[ωB97M-V/SMD//B3LYP-D4] the fourth transition state in the aqueous cleavage of the Hf-O bond of Hf(OH)3-OTi(OH)3 (a cluster model of doped or mixed HfO2) by HF2⁻, 3 further explicit waters, etchant at 1 mol/L, a path on which the metal first binds the new group; at this point: Hf-O breaks: Wiberg bond index of the Hf–O bond to the leaving group = 0.05, charge of the central Hf in Knizia's intrinsic atomic orbital scheme = 1.83 e, leaving-oxygen IAO charge = -0.78 e
[ωB97M-V/SMD//B3LYP-D4] second transition state in the aqueous cleavage of the Hf-O bond of Hf(OH)3-OTi(OH)3 (a cluster model of doped or mixed HfO2) by HF2⁻, 3 further explicit waters, etchant at 1 mol/L, a path on which the metal first binds the new group; at this point: Hf-F forms: Wiberg bond index of the Hf–O bond to the leaving group = 0.69, charge of the central Hf in Knizia's intrinsic atomic orbital scheme = 1.80 e, leaving-oxygen IAO charge = -0.77 e, Wiberg bond index of the forming Hf–F bond = 0.07
[ωB97M-V/SMD//B3LYP-D4] third transition state in the aqueous cleavage of the Hf-O bond of Hf(OH)3-OAl(OH)2(H2O) (a cluster model of doped or mixed HfO2) by H3PO4, 3 further explicit waters, etchant at 1 mol/L, a path on which the metal first binds the new group; at this point: Hf-O breaks: Wiberg bond index of the Hf–O bond to the leaving group = 0.05, charge of the central Hf in Knizia's intrinsic atomic orbital scheme = 1.88 e, leaving-oxygen IAO charge = -0.92 e
[ωB97M-V/SMD//B3LYP-D4] second intermediate in the aqueous cleavage of the Hf-O bond of Hf(OH)3-OTi(OH)3 (a cluster model of doped or mixed HfO2) by HF2⁻, 3 further explicit waters, etchant at 1 mol/L, a path on which the metal first binds the new group; at this point: with the bond whole and a new group other than water on the metal: Wiberg bond index of the Hf–O bond to the leaving group = 0.62, charge of the central Hf in Knizia's intrinsic atomic orbital scheme = 1.76 e, leaving-oxygen IAO charge = -0.78 e
[ωB97M-V/SMD//B3LYP-D4] first intermediate in the aqueous cleavage of the Hf-O bond of Hf(OH)3-OY(OH)2(H2O) (a cluster model of doped or mixed HfO2) by HF with H3O⁺, 3 further explicit waters, etchant at 1 mol/L, its parts already together, a path on which the metal first binds the new group; at this point: with the bond whole and a new group other than water on the metal: Wiberg bond index of the Hf–O bond to the leaving group = 0.49, charge of the central Hf in Knizia's intrinsic atomic orbital scheme = 1.74 e, leaving-oxygen IAO charge = -0.81 e, WBI(Hf–F, new bond) = 0.62
[ωB97M-V/SMD//B3LYP-D4] the second transition state in the aqueous cleavage of the Hf-O bond of Hf(OH)3-OY(OH)2(H2O) (a cluster model of doped or mixed HfO2) by HCl, 3 further explicit waters, etchant at 1 mol/L, its parts already together, a path on which the metal first binds the new group; at this point: Hf-O breaks: Wiberg bond index of the Hf–O bond to the leaving group = 0.09, charge of the central Hf in Knizia's intrinsic atomic orbital scheme = 1.68 e, leaving-oxygen IAO charge = -0.89 e
[ωB97M-V/SMD//B3LYP-D4] the transition state in the aqueous cleavage of the Hf-O bond of Hf(OH)3-OHf(OH)3 (a cluster model of HfO2) by OH⁻, 2 further explicit waters, etchant at 1 mol/L, hydrolysis; at this point: Hf-O breaks: Wiberg bond index of the Hf–O bond to the leaving group = 0.06, charge of the central Hf in Knizia's intrinsic atomic orbital scheme = 1.74 e, leaving-oxygen IAO charge = -0.89 e
[ωB97M-V/SMD//B3LYP-D4] third intermediate in the aqueous cleavage of the Hf-O bond of Hf(OH)2F-OHf(OH)3 (a cluster model of HfO2) by H2O2 (keeping its O-O bond), 3 further explicit waters, etchant at 1 mol/L, a path on which the metal first binds the new group; at this point: with the bond whole and a new group other than water on the metal: Wiberg bond index of the Hf–O bond to the leaving group = 0.28, charge of the central Hf in Knizia's intrinsic atomic orbital scheme = 1.83 e, leaving-oxygen IAO charge = -0.68 e
[ωB97M-V/SMD//B3LYP-D4] second intermediate in the aqueous cleavage of the Hf-O bond of Hf(OH)3-OSi(OH)3 (a cluster model of a silicate of Hf) by HF with H3O⁺, 3 further explicit waters, etchant at 1 mol/L, its parts already together, a path on which the metal first binds the new group; at this point: with the bond whole and a new group other than water on the metal: Wiberg bond index of the Hf–O bond to the leaving group = 0.34, charge of the central Hf in Knizia's intrinsic atomic orbital scheme = 1.79 e, leaving-oxygen IAO charge = -0.85 e, WBI(Hf–F, new bond) = 0.71
[ωB97M-V/SMD//B3LYP-D4] second transition state for Hf–O bond cleavage by aqueous Cl⁻ in the HfO2 cluster model Hf(OH)3-OHf(OH)3, 3 further explicit waters, etchant at 1 mol/L, a path on which the metal first binds the new group; at this point: Hf-O breaks: Wiberg bond index of the Hf–O bond to the leaving group = 0.06, charge of the central Hf in Knizia's intrinsic atomic orbital scheme = 1.68 e, leaving-oxygen IAO charge = -0.88 e
[ωB97M-V/SMD//B3LYP-D4] the third intermediate in the aqueous cleavage of the Hf-O bond of Hf(OH)3-OHf(OH)3 (a cluster model of HfO2) by HF2⁻, 1 further explicit water, etchant at 1 mol/L, a path on which the metal first binds the new group; at this point: with the bond whole and a new group other than water on the metal: Wiberg bond index of the Hf–O bond to the leaving group = 0.49, charge of the central Hf in Knizia's intrinsic atomic orbital scheme = 1.78 e, leaving-oxygen IAO charge = -0.82 e
[ωB97M-V/SMD//B3LYP-D4] second transition state in the aqueous cleavage of the Hf-O bond of Hf(OH)3-OZr(OH)3 (a cluster model of doped or mixed HfO2) by H3PO4, 3 further explicit waters, etchant at 1 mol/L, a path on which the metal first binds the new group; at this point: H transfer: Wiberg bond index of the Hf–O bond to the leaving group = 0.49, charge of the central Hf in Knizia's intrinsic atomic orbital scheme = 1.72 e, leaving-oxygen IAO charge = -0.85 e
[ωB97M-V/SMD//B3LYP-D4] the first intermediate in the aqueous cleavage of the Hf-O bond of Hf(OH)2F-OHf(OH)3 (a cluster model of HfO2) by H3PO4, 3 further explicit waters, etchant at 1 mol/L, a path on which the metal first binds the new group; at this point: with the bond whole and a new group other than water on the metal: Wiberg bond index of the Hf–O bond to the leaving group = 0.53, charge of the central Hf in Knizia's intrinsic atomic orbital scheme = 1.81 e, leaving-oxygen IAO charge = -0.79 e
[ωB97M-V/SMD//B3LYP-D4] second intermediate in the aqueous cleavage of the Hf-O bond of Hf(OH)3-OTi(OH)3 (a cluster model of doped or mixed HfO2) by H3PO4, 3 further explicit waters, etchant at 1 mol/L, a path on which the metal first binds the new group; at this point: with the bond whole and a new group other than water on the metal: Wiberg bond index of the Hf–O bond to the leaving group = 0.47, charge of the central Hf in Knizia's intrinsic atomic orbital scheme = 1.72 e, leaving-oxygen IAO charge = -0.78 e
[ωB97M-V/SMD//B3LYP-D4] the first intermediate in the aqueous cleavage of the Hf-O bond of Hf(OH)3-OY(OH)2(H2O) (a cluster model of doped or mixed HfO2) by HF2⁻, 3 further explicit waters, etchant at 1 mol/L, a path on which the metal first binds the new group; at this point: with the bond whole and a new group other than water on the metal: Wiberg bond index of the Hf–O bond to the leaving group = 0.45, charge of the central Hf in Knizia's intrinsic atomic orbital scheme = 1.71 e, leaving-oxygen IAO charge = -0.82 e, WBI(Hf–F, new bond) = 0.58
[ωB97M-V/SMD//B3LYP-D4] the first transition state in the aqueous cleavage of the Hf-O bond of Hf(OH)3-OZr(OH)3 (a cluster model of doped or mixed HfO2) by H2O2 (keeping its O-O bond), 3 further explicit waters, etchant at 1 mol/L, a path on which the metal first binds the new group; at this point: Hf-O forms: Wiberg bond index of the Hf–O bond to the leaving group = 0.41, charge of the central Hf in Knizia's intrinsic atomic orbital scheme = 1.76 e, leaving-oxygen IAO charge = -0.82 e, Wiberg bond index of the forming Hf–O bond = 0.05
[ωB97M-V/SMD//B3LYP-D4] first transition state in the aqueous cleavage of the Hf-O bond of Hf(OH)3-OAl(OH)2(H2O) (a cluster model of doped or mixed HfO2) by HF, 3 further explicit waters, etchant at 1 mol/L, a path on which the metal first binds the new group; at this point: Hf-F forms: Wiberg bond index of the Hf–O bond to the leaving group = 0.45, charge of the central Hf in Knizia's intrinsic atomic orbital scheme = 1.77 e, leaving-oxygen IAO charge = -0.87 e, Wiberg bond index of the forming Hf–F bond = 0.11
[ωB97M-V/SMD//B3LYP-D4] third transition state in the aqueous cleavage of the Hf-O bond of Hf(OH)3-OZr(OH)3 (a cluster model of doped or mixed HfO2) by F⁻, 3 further explicit waters, etchant at 1 mol/L, a path on which the metal first binds the new group; at this point: Hf-O breaks: Wiberg bond index of the Hf–O bond to the leaving group = 0.07, charge of the central Hf in Knizia's intrinsic atomic orbital scheme = 1.80 e, leaving-oxygen IAO charge = -0.88 e
[ωB97M-V/SMD//B3LYP-D4] second transition state in the aqueous cleavage of the Hf-O bond of Hf(OH)3-OZr(OH)3 (a cluster model of doped or mixed HfO2) by H2O2 (keeping its O-O bond), 3 further explicit waters, etchant at 1 mol/L, a path on which the metal first binds the new group; at this point: H transfer: Wiberg bond index of the Hf–O bond to the leaving group = 0.46, charge of the central Hf in Knizia's intrinsic atomic orbital scheme = 1.73 e, leaving-oxygen IAO charge = -0.82 e
[ωB97M-V/SMD//B3LYP-D4] second intermediate in the aqueous cleavage of the Hf-O bond of Hf(OH)3-OAl(OH)2(H2O) (a cluster model of doped or mixed HfO2) by H2O2 (keeping its O-O bond), 3 further explicit waters, etchant at 1 mol/L, a path on which the metal first binds the new group; at this point: with the bond whole and a new group other than water on the metal: Wiberg bond index of the Hf–O bond to the leaving group = 0.39, charge of the central Hf in Knizia's intrinsic atomic orbital scheme = 1.72 e, leaving-oxygen IAO charge = -0.87 e
[ωB97M-V/SMD//B3LYP-D4] the transition state in the aqueous cleavage of the Hf-O bond of Hf(OH)3-OAl(OH)2(H2O) (a cluster model of doped or mixed HfO2) by acid hydrolysis with H3O⁺, 3 further explicit waters, etchant at 1 mol/L, hydrolysis; at this point: Hf-O breaks: Wiberg bond index of the Hf–O bond to the leaving group = 0.11, charge of the central Hf in Knizia's intrinsic atomic orbital scheme = 1.79 e, leaving-oxygen IAO charge = -0.91 e
[ωB97M-V/SMD//B3LYP-D4] TS1 for Hf-O cleavage of Hf(OH)3-OHf(OH)3 (HfO2 cluster model) by aqueous F⁻, 3 further explicit waters, etchant at 1 mol/L, a path on which the metal first binds the new group; at this point: Hf-F forms: Wiberg bond index of the Hf–O bond to the leaving group = 0.53, charge of the central Hf in Knizia's intrinsic atomic orbital scheme = 1.80 e, leaving-oxygen IAO charge = -0.81 e, Wiberg bond index of the forming Hf–F bond = 0.04
[ωB97M-V/SMD//B3LYP-D4] second intermediate in the aqueous cleavage of the Hf-O bond of Hf(OH)3-OZr(OH)3 (a cluster model of doped or mixed HfO2) by H2O2 (keeping its O-O bond), 3 further explicit waters, etchant at 1 mol/L, a path on which the metal first binds the new group; at this point: with the bond whole and a new group other than water on the metal: Wiberg bond index of the Hf–O bond to the leaving group = 0.45, charge of the central Hf in Knizia's intrinsic atomic orbital scheme = 1.71 e, leaving-oxygen IAO charge = -0.83 e
[ωB97M-V/SMD//B3LYP-D4] transition state in the aqueous cleavage of the Hf-O bond of Hf(OH)3-OHf(OH)3 (a cluster model of HfO2) by acid hydrolysis with H3O⁺, no further explicit waters, etchant at 1 mol/L, hydrolysis; at this point: Hf-O breaks: Wiberg bond index of the Hf–O bond to the leaving group = 0.04, charge of the central Hf in Knizia's intrinsic atomic orbital scheme = 1.93 e, leaving-oxygen IAO charge = -0.84 e
[ωB97M-V/SMD//B3LYP-D4] third transition state in the aqueous cleavage of the Hf-O bond of HfF3-OSi(OH)3 (a cluster model of a silicate of Hf) by HF2⁻, 3 further explicit waters, etchant at 1 mol/L, a path on which the metal first binds the new group; at this point: Hf-O breaks: Wiberg bond index of the Hf–O bond to the leaving group = 0.10, charge of the central Hf in Knizia's intrinsic atomic orbital scheme = 1.90 e, leaving-oxygen IAO charge = -0.92 e
[ωB97M-V/SMD//B3LYP-D4] transition state 3 in the aqueous-phase Hf–O scission of the HfO2 model cluster Hf(OH)3-OHf(OH)3 by H2SO4, 3 further explicit waters, etchant at 1 mol/L, its parts already together, a path on which the metal first binds the new group; at this point: Hf-O breaks: Wiberg bond index of the Hf–O bond to the leaving group = 0.06, charge of the central Hf in Knizia's intrinsic atomic orbital scheme = 1.82 e, leaving-oxygen IAO charge = -0.68 e
[ωB97M-V/SMD//B3LYP-D4] 1st TS for Hf-O cleavage with HF2⁻(aq) as the etching species and the Hf(OH)3-OHf(OH)3 cluster standing in for HfO2, 1 further explicit water, etchant at 1 mol/L, a path on which the metal first binds the new group; at this point: Hf-F forms: Wiberg bond index of the Hf–O bond to the leaving group = 0.93, charge of the central Hf in Knizia's intrinsic atomic orbital scheme = 1.81 e, leaving-oxygen IAO charge = -0.87 e, Wiberg bond index of the forming Hf–F bond = 0.07
[ωB97M-V/SMD//B3LYP-D4] second transition state in the aqueous cleavage of the Hf-O bond of Hf(OH)2F-OHf(OH)3 (a cluster model of HfO2) by H2O2 (keeping its O-O bond), 3 further explicit waters, etchant at 1 mol/L, a path on which the metal first binds the new group; at this point: H transfer: Wiberg bond index of the Hf–O bond to the leaving group = 0.49, charge of the central Hf in Knizia's intrinsic atomic orbital scheme = 1.78 e, leaving-oxygen IAO charge = -0.81 e
[ωB97M-V/SMD//B3LYP-D4] second intermediate in the aqueous cleavage of the Hf-O bond of Hf(OH)3-OSi(OH)3 (a cluster model of a silicate of Hf) by HF, 3 further explicit waters, etchant at 1 mol/L, a path on which the metal first binds the new group; at this point: with the bond whole and a new group other than water on the metal: Wiberg bond index of the Hf–O bond to the leaving group = 0.27, charge of the central Hf in Knizia's intrinsic atomic orbital scheme = 1.78 e, leaving-oxygen IAO charge = -0.86 e, WBI(Hf–F, new bond) = 0.63
[ωB97M-V/SMD//B3LYP-D4] second intermediate in the aqueous cleavage of the Hf-O bond of HfF3-OSi(OH)3 (a cluster model of a silicate of Hf) by HF2⁻, 3 further explicit waters, etchant at 1 mol/L, a path on which the metal first binds the new group; at this point: with the bond whole and a new group other than water on the metal: Wiberg bond index of the Hf–O bond to the leaving group = 0.36, charge of the central Hf in Knizia's intrinsic atomic orbital scheme = 1.90 e, leaving-oxygen IAO charge = -0.87 e
[ωB97M-V/SMD//B3LYP-D4] the second intermediate in the aqueous cleavage of the Hf-O bond of Hf(OH)3-OHf(OH)3 (a cluster model of HfO2) by HO2⁻ (keeping its O-O bond), 3 further explicit waters, etchant at 1 mol/L, a path on which the metal first binds the new group; at this point: with the bond whole and a new group other than water on the metal: Wiberg bond index of the Hf–O bond to the leaving group = 0.41, charge of the central Hf in Knizia's intrinsic atomic orbital scheme = 1.69 e, leaving-oxygen IAO charge = -0.82 e
[ωB97M-V/SMD//B3LYP-D4] transition state in the aqueous cleavage of the Hf-O bond of Hf(OH)3-OTi(OH)3 (a cluster model of doped or mixed HfO2) by OH⁻, 3 further explicit waters, etchant at 1 mol/L, hydrolysis; at this point: Hf-O breaks: Wiberg bond index of the Hf–O bond to the leaving group = 0.04, charge of the central Hf in Knizia's intrinsic atomic orbital scheme = 1.75 e, leaving-oxygen IAO charge = -0.78 e